At the r2SCAN level, Na₃Sm₂YS₆ (space group C2/m) shows an electric field gradient Vzz at Y of 1.14 ×10²¹ V/m² and an EFG asymmetry parameter η at the Y site of 0.14.